DFT (r2SCAN) predicts that the point defect Zn<sub>Co</sub> in delafossite PtCoO<sub>2</sub> (1/7 substitution) has a substitution energy of 0.33 eV. N12 predicts that Ru substituting for Ta in L12 TaCo3 in Pm-3m (1 in 8) (remark: doubtful: it includes the strain energy of another functional's geometry) has a substitution energy of 1.98 eV. HSE06+D3(BJ) predicts that Sb substituting for Hf (4-fold site) in HfZrS3Te in P2/m (1 in 4) (remark: doubtful: it includes the strain energy of another functional's geometry) has a substitution energy of 4.32 eV. DFT (PBEsol) predicts that the point defect Mo<sub>Nb</sub>[0] in Ti-Nb-Mo compound TiNbMo<sub>2</sub> in Fm-3m (32-atom host supercell) has a density of states N(E) averaged over approximately E<sub>F</sub> ± 0.4 eV of 1.082 states/eV per atom. HSE06+D3 predicts that WMoS<sub>3</sub>Se in P2/m has a computed electronic band gap of 1.45 eV. DFT (r2SCAN) predicts that Mn substituting for Ru in B2 TiRu in Pm-3m (1 in 16) has a lattice parameter along the a axis of 3.061 Å, an average distance from the dopant site to its 8 nearest neighbors of 2.617 Å and a relative change in volume per atom of -0.564 %. DFT (r2SCAN) gives the Pd-Au-Zn compound Pd<sub>5</sub>Au<sub>2</sub>Zn<sub>2</sub> in C2/m a lattice parameter along the a axis of 11.98 Å, a lattice constant b of 4.014 Å and a lattice parameter c of 6.006 Å. optPBE-vdW predicts that the (100) surface plane of Ba<sub>2</sub>Cu<sub>3</sub>O<sub>5</sub> (barium copper oxide) in Cmmm (7.9 Å thick layer) has an electron work function of 4.22 eV. r²SCAN+SOC gives a (110)-oriented Rb<sub>2</sub>PdF<sub>3</sub>Cl surface in Amm2 (3.5 Å thick layer) an ionization energy of 5.14 eV. DFT (r2SCAN) predicts that the point defect V<sub>Sb</sub>[0] (5-fold site) in Ba<sub>2</sub>Cu<sub>4</sub>SnSb<sub>3</sub> (barium copper tin antimonide) in P-4m2 (30-atom host supercell) has a mean outward displacement of first-shell atoms from the defect site of -0.339 Å and a largest displacement of a host atom of 1.040 Å. DFT (r2SCAN) predicts that the point defect N<sub>i</sub>[0] in Hf<sub>3</sub>GaC<sub>2</sub> (hafnium gallium carbide) in P6<sub>3</sub>/mmc (36-atom cell, μ<sub>i</sub> = μ<sub>i</sub>(pure element)) has an energy of formation of -0.57 eV. mBEEF gives the point defect F<sub>i</sub>[0] in LiInRh<sub>4</sub>O<sub>8</sub> (lithium indium rhodium oxide) in F-43m (28-atom cell, μ<sub>i</sub> = μ<sub>i</sub>(pure element)) (remark: doubtful: it includes the strain energy of another functional's geometry) an energy of formation of -0.81 eV. DFT (r2SCAN) predicts that the Ti-Ag compound Ti<sub>2</sub>Ag in I4/mmm has a lattice parameter along the a axis of 2.933 Å and a lattice parameter c of 11.91 Å. In the lab, it shows a = 2.95 Å (MoSi2 type (C11b)). DFT (PBEsol) predicts that Zn substituting for Al (next to 3 Ag and 9 Al) in AgCuAl2 in P3m1 (1 in 18) has a density of states N(E) averaged over approximately E<sub>F</sub> ± 0.4 eV of 0.291 states/eV per atom. DFT (r2SCAN) gives the point defect Eu<sub>Ba</sub> in Ba-Pt-Ga-Sn compound BaPtGaSn<sub>2</sub> in I4mm (1/5 substitution) a density of states N(E) averaged over approximately E<sub>F</sub> ± 0.4 eV of 0.511 states/eV per atom, a degree of spin polarisation around E<sub>F</sub> of 34.39 %, a total magnetic moment per cell of 6.879 μ_B and a largest local spin magnetic moment μ<sub>spin</sub> of 6.912 μ_B. MACE-MPA-0 (machine-learned potential) gives the point defect O<sub>N</sub> in Y<sub>2</sub>PtN<sub>2</sub> (yttrium platinum nitride) in I4/mmm (1/10 substitution) a substitution energy of -2.88 eV. r²SCAN+D3(BJ) gives a freestanding sheet of HfPtSe<sub>3</sub>Te in C2/m (layer count 1) a density of states N(E) averaged over approximately E<sub>F</sub> ± 0.2 eV of 0.183 states/eV per atom. DFT (r2SCAN) predicts that the Fe-Ni-Pt compound Fe<sub>3</sub>Ni<sub>3</sub>Pt in I4mm has a net spin moment of 1.62 μB/atom. DFT (r2SCAN) gives AgF<sub>3</sub> (silver fluoride) in Im-3 a lattice parameter along the a axis of 8.098 Å. DFT (PBEsol) gives a (110)-oriented double perovskite Ba<sub>2</sub>HoNbO<sub>6</sub> surface (11.9 Å thick layer) a net spin moment of 0.40 μB/atom. PET-MAD-S 1.6 (machine-learned potential) gives TaNb<sub>5</sub>B<sub>8</sub> (tantalum niobium boride) in C2 a B<sub>0</sub> of 225 GPa. hybrid DFT (HSE06) predicts that MgCdZn<sub>2</sub>TeSe<sub>3</sub> in Pm has an average distance from Te to its 4 nearest neighbors of 2.709 Å and an average distance from Se to its 4 nearest neighbors of 2.562 Å. DFT (r2SCAN) predicts that the (11-20) surface plane of RaCd<sub>2</sub>As<sub>2</sub> (radium cadmium arsenide) in P-3m1 (6.8 Å thick layer) has a surface energy of 0.57 J m-2. DFT (r2SCAN) gives the point defect V<sub>Si</sub>[0] (site 3 of 7) in Si<sub>13</sub>C in Imm2 (28-atom host supercell) a largest displacement of a host atom of 0.449 Å. DFT (PBEsol) gives the Ru-Co-Ni compound RuCoNi<sub>2</sub> in P-6m2 a mean atomic volume of 11.3 Å^3/atom. DFT (PBEsol) gives the (110) surface plane of Co-Pt-Ni compound Co<sub>4</sub>Pt<sub>5</sub>Ni in P4/mmm (7.5 Å thick layer) a net spin moment of 1.02 μB/atom. SevenNet-0 (machine-learned potential) gives Hf3Ru2Ni in P4/mmm a formation energy from the elements of -0.66 eV atom⁻¹. DFT (r2SCAN) predicts that the point defect V<sub>S</sub>[0] (site 2 of 3) in a sheet of TiSnS<sub>3</sub>Se (36-atom host supercell) has a computed ε(lowest unoccupied) − ε(highest occupied) of 0.000 eV. hybrid DFT (HSE06) predicts that the point defect Er<sub>Mo</sub> in tetragonal BaMoO<sub>4</sub> (1/4 substitution) has a computed ε(lowest unoccupied) − ε(highest occupied) of 2.191 eV, a total magnetic moment per cell of 6 μ_B and a largest local spin magnetic moment μ<sub>spin</sub> of 3.054 μ_B. DFT (r2SCAN) predicts that a (100)-oriented AgIn<sub>2</sub>AsSe<sub>2</sub> surface in I-4m2 (8.5 Å thick layer) has an electron affinity of 4.66 eV. hybrid DFT (HSE06) predicts that the (110) surface plane of Y-Cu compound Y<sub>3</sub>Cu in P4/mmm (9.8 Å thick layer) has a computed electronic band gap of 0.00 eV. hybrid DFT (HSE06) predicts that CaPb<sub>4</sub>Te<sub>5</sub> (calcium lead telluride) in I4/m has a computed electronic band gap of 1.60 eV.